DFT results

Within MACE-MPA-0 (machine-learned potential), ZnAlB4 [P6/mmm] is found to have an average volume per atom of 9 Å³ per atom. Within HSE06, GdAlO3 [R-3c] is found to have a wavenumber of the lowest-lying optical phonon at the Brillouin zone centre (negative if imaginary) of 30.71 cm-1. Within r²SCAN, A15 V3Ga [Pm-3n] (+3% biaxial strain in the (001) plane) is found to have an electronic density of states near the Fermi level (within about 0.2 eV) of 1.408 states/eV per atom and a half-trace of the in-plane stress tensor (compression negative) of 6.186 GPa. the cesium sodium lithium selenide Cs4NaLi3Se4 [I-42m, #121] was studied in r²SCAN, where its average volume per atom equals 30 Å³ per atom. the silver copper cobalt oxide AgCuCo2O4 [P-6m2, #187] (on the lattice of AgCuFe2O4) was studied in r²SCAN (remark: doubtful: it relaxed to a cell whose proportions differ from the given one's by over 8%), where its wavenumber of the lowest-lying optical phonon at the Brillouin zone centre (negative if imaginary) equals 59.66 cm-1. Within r²SCAN, the lanthanum cobalt copper carbide La2CoCuC [P4/mmm, #123] is found to have an electronic density of states near the Fermi level (within about 0.2 eV) of 0.481 states/eV per atom, a direction-averaged ωp of 3.869 eV, an intraband plasma frequency ωp (E ∥ ab) of 3.521 eV, a ħω_p,c of 4.485 eV, a direction-averaged resistivity scaling figure of merit (ρ0λ) of 17.14 10⁻¹⁶ Ω m² and a resistivity–mean free path product in the basal plane of 20.54 10⁻¹⁶ Ω m². CaBe intermetallic [Pmma, #51] was studied in r²SCAN (remark: doubtful: the cell and its end members may not have kept one structure), where its alloy formation energy referenced to the P63/mmc phases of beryllium and calcium equals 344.3 meV/atom. the indium aluminum arsenide In4AlAs5 [I-4, #82] was studied in r²SCAN, where its mass per unit volume equals 5.253 g cm⁻³, its nearest-neighbor distance averaged over all atoms equals 2.550 angstrom, its lattice parameter along the a axis equals 9.509 angstrom, its c lattice constant equals 6.019 angstrom and its average distance from the Al site to its 4 nearest neighbors equals 2.468 angstrom.